{"formula": "hydroxylated monoclinic ZrO2(-111), with 4.5 bridging OH per nm²", "case": "reaction O-[C4H12NSi]* + MoO2Cl2 → O-MoOCl2(O[C4H12NSi])* at a full inhibitor layer of bis(dimethylamino)dimethylsilane (bound by SiMe2(NMe2)2 + H* → SiC4H12N* + C2H7N; 2.3 per nm²), less one molecule per cell,, 1.33 nm² cell", "xc": "HSE06-D3(BJ)//r²SCAN+rVV10", "remark": "not checked against measurements; other bonds change too", "energy of the adsorbed products relative to the separated reactants [eV]": -0.89}
{"formula": "clean Ru(0001) surface", "case": "reaction Hf(NMe2)4 → C8H23HfN4* + H* (by C-H scission; Hf(NMe2)4 = tetrakis(dimethylamido)hafnium) at a full inhibitor layer of acetic acid (bound by AcOH → C2H3O2* + ½ H2; 7.6 per nm²), less one molecule per cell,, 1.57 nm² supercell", "xc": "rev-vdW-DF2//r²SCAN+rVV10", "remark": "not checked against measurements; a product has no bond to the surface, and might desorb", "energy of the adsorbed products relative to the separated reactants [eV]": 0.45}
{"formula": "the reaction BH* → B* + H* on Mo(110)", "xc": "r²SCAN+rVV10//rev-vdW-DF2", "remark": "not checked against measurements", "ΔE_rxn (species adsorbed separately) [eV]": -0.08}
{"formula": "surface step Ir(CH2CHCH2)3* + O* → Ir(CH2CHCH2)2(CH2CCH2)* + OH* on the (111) face of iridium", "xc": "optB88-vdW//rev-vdW-DF2", "remark": "this method puts whole depositions too far uphill", "ΔE_rxn (species adsorbed separately) [eV]": -2.50}
{"formula": "surface reaction Nb(CH3)3Cl2* + Si* → Nb(CH3)3Cl* + SiCl* on the Si-terminated NbSi2(10-12) surface", "xc": "RPBE//rev-vdW-DF2", "remark": "this method puts whole depositions too far uphill", "ΔE_rxn (species adsorbed separately) [eV]": -0.93}
{"formula": "reaction Ni(tmeda)(C2H5)Cl* → Ni(tmeda)(C2H4)Cl* + H* on Al/Ni-terminated NiAl(110)", "case": "tmeda: tetramethylethylenediamine", "xc": "optB88-vdW//rev-vdW-DF2", "remark": "this method puts whole depositions too far uphill; a bond is so stretched that an adsorbate may be little more than its pieces", "ΔE_rxn (species adsorbed separately) [eV]": -0.29}
{"formula": "β-Si3N4(0001) (F: 6.0 nm⁻², NH: 6.0 nm⁻²)", "case": "etch step (*N)2SiF2 + HF(g) → (*N)SiF3 + *NH (HF breaking the Si-N back bond; once the site has reacted with 1 HF; the site also has a dative bond to *NH2), 1.50 nm² surface cell", "xc": "r²SCAN+rVV10", "remark": "not checked against measurements; other bonds change too", "reaction energy from separated reactants to product [eV]": -1.72, "reaction energy E_rxn of product formation at the best site located, referenced to infinitely separated reactants [eV]": -1.72}
{"formula": "a-SiC:H with 42 at.% H (modeled as Si40C44H60)", "case": "reaction Si-C + HF → Si-F + H-C of one molecule with one Si-C bond, typical-bond average, N = 3", "xc": "PBE0-D3(BJ) on r²SCAN+rVV10 geometries", "remark": "the same calculation in r2SCAN+rVV10 missed its lab check on reaction energies; the glass is a bond-switching model", "energy of reaction from the separated gas molecule and glass, negative when energetically favored [eV]": -0.12}
{"formula": "H/O/TiN(111) with a full O layer on the next-layer N sites and an H:O ratio of 1:3, H sitting on O", "case": "reaction O-H* + CoCp2 → O-Co(C5H5)* + CpH (CoCp2 = bis(cyclopentadienyl)cobalt), 0.93 nm² supercell", "xc": "r²SCAN+rVV10", "remark": "not checked against measurements", "reaction energy from the separated reactants to the separated products [eV]": 0.16, "net reaction energy with reactants and products at infinite separation and the surface annealed [eV]": 0.02}
{"formula": "clean W(110) surface", "case": "reaction Mo(NtBu)2(NMe2)2 → Mo(NtBu)2(NMe2)* + NMe2* (Mo(NtBu)2(NMe2)2 = bis(tert-butylimido)bis(dimethylamido)molybdenum) at a full inhibitor layer of acetylacetone (enol) (bound by Hacac → C5H7O2* + ½ H2; 2.7 per nm²), less one molecule per cell,, 1.48 nm² supercell", "xc": "r²SCAN+rVV10", "remark": "not checked against measurements; a product has no bond to the surface, and might desorb", "energy of the adsorbed products relative to the separated reactants [eV]": -0.53}
{"formula": "SiBrI* dissociation to SiI* and Br* on C54-phase TiSi2(131) with mixed Si/Ti termination (indexed with a < b < c)", "xc": "r²SCAN+rVV10//rev-vdW-DF2", "remark": "not checked against measurements; a bond is so stretched that an adsorbate may be little more than its pieces; the surface itself rearranges", "ΔE_rxn (species adsorbed separately) [eV]": 0.13}
{"formula": "Cu2O(100) with 5.6 bridging OH/nm² (model of native copper oxide)", "case": "reaction O-[C6H11]* + Hf(NMe2)4 → O-Hf(NMe2)3* + [C6H11]NMe2 (Hf(NMe2)4 = tetrakis(dimethylamido)hafnium) at a full inhibitor layer of 3-hexyne (bound by hexyne + H* → C6H11*; 2.8 per nm²), less one molecule per cell,, 1.43 nm² supercell", "xc": "optB88-vdW//r²SCAN+rVV10", "remark": "not checked against measurements; other bonds change too; the separated products may be too high", "reaction energy from the separated reactants to the separated products [eV]": 0.61}
{"formula": "Si(111) with one Br on each top Si atom", "case": "etch step (*Si)3SiBr + Br2(g) → (*Si)2SiBr2 + *SiBr (Br2 breaking the Si-Si back bond), 1.15 nm² surface cell", "xc": "rev-vdW-DF2//r²SCAN+rVV10", "remark": "not checked against measurements; an adsorbed atom ends beneath the surface", "reaction energy ΔE = E(product) − E(separated reactants), most favorable site found [eV]": 2.92}
{"formula": "a-CaMgSi2O6", "case": "reaction Ca-O + H2O → Ca-OH + H-O of one molecule with one Ca-O bond, minimum from a search over such bonds", "xc": "PBE0-D3(BJ) on r²SCAN+rVV10 geometries", "remark": "the same calculation in r2SCAN+rVV10 missed its lab check on reaction energies; a learned potential made the glass; the search is unsure in glasses with a metal", "energy of reaction from the separated gas molecule and glass, negative when energetically favored [eV]": -1.07}
{"formula": "the reaction AlH3Cl* + RuCl3* → RuHCl3* + AlH2Cl* on Al-terminated RuAl(100)", "xc": "r²SCAN+rVV10//rev-vdW-DF2", "remark": "this method puts whole depositions too far uphill; a bond is so stretched that an adsorbate may be little more than its pieces", "ΔE_rxn (species adsorbed separately) [eV]": -0.44}
{"formula": "clean RuO2(110) surface", "case": "reaction aniline → C6H6N* + H* (by C-H scission), 1.18 nm² supercell", "xc": "rev-vdW-DF2//r²SCAN+rVV10", "remark": "not checked against measurements; its electronic state is in doubt; r2SCAN+rVV10's magnetism here may be an artefact", "energy of the adsorbed products relative to the separated reactants [eV]": -2.25}